BiSb3Te6 (#8) by MACE-MPA-0+D3(BJ) (machine-learned potential) → volume 32.2 Å^3/atom